HSE06 run on ZrIrIn₅ [No. 123], neutral vacant In site (Va_In) (12-fold site), 28-atom cell finished: N(E) within ~0.4 eV of E_F = 0.315 states/eV per atom
HSE06 run on CuInGa₄Se₈ [No. 111], neutral Ga self-interstitial (Gaᵢ), 28-atom cell finished: calculated largest energy gap near the Fermi level = 1.373 eV, calculated energy of the lowest unoccupied state relative to the highest occupied state = 0.000 eV
r2SCAN+D3(BJ) run on WSnS₂Se₂ [No. 187], In dopant on a Sn site (In_Sn), 1 in 4 finished: lattice parameter along the a axis = 3.425 Å, length of lattice vector c = 12.70 Å, average distance from the dopant site to its 6 nearest neighbors = 2.668 Å, relative change in mean atomic volume = -0.247 %
r2SCAN+rVV10 run on ordered CoSeBr₀.₇₅Cl₀.₂₅ [No. 1] finished: bulk elastic modulus = 37 GPa
PBEsol+D3 run on Ag₂TeI₆ [No. 162] (remark: doubtful) finished: directionally averaged hole effective mass (harmonic mean) = 1.125 m₀
HSE06 run on Y₈C₄Bi [No. 12], neutral vacant C site (Va_C) (site 1 of 2), 26-atom cell finished: N(E) within ~0.4 eV of E_F = 0.637 states/eV per atom
r2SCAN+D3(BJ)-ATM run on VGe₂ [No. 180], (11-20)-oriented surface, 8.7 Å film finished: surface energy γ = 1.56 J/m²
EAM (force field) run on Pd₅Pt₇Al₄ [No. 38] (remark: doubtful) finished: volume = 14.9 Å^3/atom
r2SCAN run on TaTi₂Cr₃P₃ [No. 38] finished: crystallographic density D_x = 7.582 g/cm³, average nearest-neighbor distance ⟨d_NN⟩ = 2.394 Å, lattice parameter along the a axis = 3.243 Å, b-axis length = 11.05 Å, length of lattice vector c = 6.422 Å, mean interatomic distance between tantalum and its 11 nearest neighbouring atoms = 2.677 Å
HSE06 run on SmTlS2 [R-3m] finished: magnetization M = 1.27 μB per atom
r2SCAN+D4 run on In₅N₃As₂ [No. 166] finished: N(E) within ~0.2 eV of E_F = 0.241 states/eV per atom
HSE06 run on Ti₄CoSn [No. 124], (101)-oriented surface, 4.0 Å film finished: workfunction = 4.13 eV
PET-OMAD-S (machine-learned potential) run on MgTe₂ [No. 58], (010)-oriented surface, 10.6 Å film finished: surface energy γ = 0.32 J/m²
SevenNet-0 (machine-learned potential) run on NbWCo₆ [No. 187], Pd dopant on a Co site (Pd_Co) (site 1 of 2), 1 in 18 finished: energy of substitution = 0.08 eV
HSE06 run on Mn₂FePt₂Ni₇ [No. 65], neutral Fe-on-Pt antisite defect (Fe_Pt), 24-atom cell finished: N(E) within ~0.4 eV of E_F = 0.206 states/eV per atom, spin polarization near the Fermi level = -0.81 %, net spin magnetisation per cell = 37.87 μ_B, largest single-site spin moment (m_max) = 4.048 μ_B
r2SCAN run on LaTl₅S₄ [No. 12], (110)-oriented surface, 8.1 Å film finished: ionization energy = 5.18 eV